Simulation summary

PBEsol predicts that hcp Ti (101̄2)[12̄10] symmetric tilt grain boundary containing O (area per solute atom of 0.81 nm²) (remark: the same calculation in r2SCAN missed its lab check) has a segregation energy from interstitial solution in bulk titanium to the energetically most favourable site (negative if bound) of -0.08 eV.